Calculated properties

Ag2Cu3InSn2 in Pm, +2% biaxial strain in the (100) plane
functional: r²SCAN
density of states within about 0.2 eV of the Fermi level: 0.314 states/eV per atom
energy relative to the unstrained cell: 4.263 meV/atom
mean in-plane stress, positive in tension: 1.846 GPa

rhombohedral As1 In4 P1 Sb2 in R3m, No. 160, -1% biaxial strain in the (0001) plane
functional: r²SCAN
remark: doubtful
density of states within about 0.2 eV of the Fermi level: 0.029 states/eV per atom

cubic Mn4N (tetramanganese nitride) in P-43m, No. 215
functional: PBE
remark: doubtful
density of states within about 0.2 eV of the Fermi level: 1.298 states/eV per atom

trigonal C1 Pb4 Si3 in P3m1, No. 156
functional: PBEsol
density of states within about 0.2 eV of the Fermi level: 0.281 states/eV per atom

orthorhombic RuB2 (ruthenium diboride) in Pmmn, No. 59, -1.6% uniaxial strain along [100]
functional: PBEsol
density of states within about 0.2 eV of the Fermi level: 0.198 states/eV per atom
energy relative to the unstrained cell: 2.809 meV/atom
uniaxial stress, positive in tension: -6.708 GPa

orthorhombic Mo3 Nb1 W2 in Cmm2, No. 35, +3% biaxial strain in the (010) plane, other dimensions held
functional: revPBE
density of states within about 0.2 eV of the Fermi level: 0.536 states/eV per atom

WP in P63mc
functional: PW91
density of states within about 0.2 eV of the Fermi level: 0.656 states/eV per atom

orthorhombic O3 Pb2 Pd1 in Immm, No. 71
functional: rSCAN
density of states within about 0.2 eV of the Fermi level: 0.108 states/eV per atom

orthorhombic Hf1 Li1 Zr2 in Pmm2, No. 25, at 6 GPa
functional: PBEsol
density of states within about 0.2 eV of the Fermi level: 1.122 states/eV per atom

trigonal Pt3 S1 Se5 in P3m1, No. 156, +1.5% biaxial strain in the (0001) plane
functional: r2SCAN+rVV10
density of states within about 0.2 eV of the Fermi level: 0.178 states/eV per atom

hexagonal Mo1 Pt1 Si1 in P-62m, No. 189, at 3 GPa
functional: PBEsol
density of states within about 0.2 eV of the Fermi level: 0.595 states/eV per atom

Sr2PdZnSi6 in Cm
functional: MS2
density of states within about 0.2 eV of the Fermi level: 0.220 states/eV per atom

hexagonal Au1 In1 Ni1 in P63/mmc, No. 194
functional: LDA
density of states within about 0.2 eV of the Fermi level: 0.446 states/eV per atom

hexagonal Cu1 Nb1 in P63/mmc, No. 194
functional: PBE
remark: doubtful
density of states within about 0.2 eV of the Fermi level: 0.637 states/eV per atom
Drude plasma energy (along c): 2.543 eV

Rh in Fm-3m
functional: LDA
density of states within about 0.2 eV of the Fermi level: 1.217 states/eV per atom
mean Fermi velocity: 6.430 10⁵ m/s
shear modulus (Hill average): 184.0 GPa
Young's modulus (Hill average): 462.8 GPa
elastic constant C11: 502.1 GPa
elastic constant C12: 226.3 GPa
expt.: shear modulus = 153 GPa, Young's modulus = 386 GPa (293 K, 99% purity), C11 = 413 GPa (fcc, 300 K), C12 = 194 GPa (fcc, 300 K)

TiFe in Pm-3m
functional: revPBE
remark: doubtful
density of states within about 0.2 eV of the Fermi level: 0.279 states/eV per atom
mean Fermi velocity: 3.939 10⁵ m/s

rutile niobium dioxide in P42/mnm, No. 136
functional: r²SCAN
density of states within about 0.2 eV of the Fermi level: 0.473 states/eV per atom

C15 CaAl2, +2% biaxial strain in the (001) plane
functional: WC
density of states within about 0.2 eV of the Fermi level: 0.462 states/eV per atom

Cs2LiGaI6 in P4/mmm
functional: PBE
density of states within about 0.2 eV of the Fermi level: 0.309 states/eV per atom

monoclinic C1 N3 Ta2 V2 in C2/m, No. 12, on the lattice of Ta2Nb2CN3
functional: PBE
density of states within about 0.2 eV of the Fermi level: 0.502 states/eV per atom

trigonal Ge1 Hg2 O5 Sn1 in P3m1, No. 156
functional: PBE+D3(BJ)
density of states within about 0.2 eV of the Fermi level: 0.191 states/eV per atom

rhombohedral Ga1 Mo3 Sn1 Zr3 in R3, No. 146, at 12 GPa
functional: r2SCAN+rVV10
density of states within about 0.2 eV of the Fermi level: 0.962 states/eV per atom

CdSnPBi in R3m
functional: PBEsol
remark: doubtful
density of states within about 0.2 eV of the Fermi level: 0.059 states/eV per atom

orthorhombic Au1 Pd1 Sb4 Sn4 in C222, No. 21, +2.4% uniaxial strain along [010], other dimensions held
functional: PBE
remark: doubtful
density of states within about 0.2 eV of the Fermi level: 0.524 states/eV per atom
energy relative to the unstrained cell: 4.148 meV/atom